Calculated properties

La₃Ni₄Si₂ (C2/m), (010) face, 8.0 Å thick | HSE12 | calculated bandgap 0.00 eV
Y2RuCo (Fm-3m), (110) surface, 11.8 Å film | HSE06 | calculated bandgap 0.00 eV
Cs₂SnHgBr₆ (R3̄) | HSE06 | calculated bandgap 0.82 eV
Ag₂HgGeSSe₃ (Cm), (010) face, 12.4 Å thick | HISS | calculated bandgap 1.90 eV
LiScIrSb (F4̄3m) | PBEsol | calculated bandgap 0.90 eV
Cs₂TaBrCl₃I₂ (Fmm2) | r2SCAN+SOC (remark: doubtful: a missing or small moment may come from starting with too little spin, or none) | calculated bandgap 0.00 eV
B8 baria, (101̄0) face, 9.7 Å thick | r²SCAN | calculated bandgap 1.24 eV; vs measured: bulk BaO (Fm-3m): band gap 4.2 eV (single crystal)
La₂Cu₃Ga₆ (P6̄2m) | r2SCAN+SOC | calculated bandgap 0.00 eV
SrCa₂Zn₂, (100) surface slab, ≈9-Å-thick layer, indices in the ordered crystal's lattice basis | HSE06 | calculated bandgap 0.00 eV
SrLaZn₂Si₂ (P3̄m1) | WC | calculated bandgap 0.00 eV
LaAuIn (Pnma), (110) face, 8.1 Å thick | HSE06 | calculated bandgap 0.00 eV
Ni₂AuCu (P4mm), (110) face, 7.7 Å thick | r²SCAN | calculated bandgap 0.00 eV
RuPt5Pd4 (P4/mmm), (110) surface, 3.9 Å film | HSE06 | calculated bandgap 0.00 eV
Nb₂Cu (I4/mcm), (101) face, 3.8 Å thick | HSE06 | calculated bandgap 0.00 eV
CuVO₃ (Im3̄) | PBEsol+DMFT | calculated bandgap 0.00 eV
WP4 (C2/c), (001) surface, 8.1 Å film | r2SCAN+SOC | calculated bandgap 0.00 eV